1. (100)-oriented MgH₂OCl₂ surface (space group #62), 8.8 Å thin film: HSE06 hybrid DFT calculated band gap 6.16 eV
2. La₂Ru₂Al (space group #71): DFT (PBEsol) (remark: without LO-TO splitting) top optical phonon 343 cm-1
3. SrH₄N₂ (space group #70), substitutional Sc impurity at the Sr site, substituted fraction x = 1/4: DD-RSH-CAM (remark: doubtful) net spin moment of the cell 0.500 μB, largest spin moment on one atom 0.014 μB
4. (110)-oriented RhCu₄Al₅ surface (space group #83), 9.3 Å thin film: vdW-DF (remark: doubtful: it includes the strain energy of another functional's geometry) surface energy 1.35 J/m2
5. Sc₂Rh₃Sn₂ (space group #160), substitutional Bi impurity at the Sn site (11-fold site), substituted fraction x = 1/8: TM (remark: doubtful: it includes the strain energy of another functional's geometry) substitution energy 0.40 eV
6. chalcopyrite CdSiP₂: PET-OMAD-S (machine-learned potential) bulk modulus 81 GPa; vs expt.: bulk modulus = 97 GPa (chalcopyrite)
7. Cu₃SbSe₄ (space group #121), substitutional Zr impurity at the Sb site, substituted fraction x = 1/4: DFT (PBEsol) substitution energy -2.49 eV
8. TaTcIrAl (space group F-43m), (110) surface, 6.5 Å film: HSE12s density of states within about 0.2 eV of the Fermi level 0.438 states/eV per atom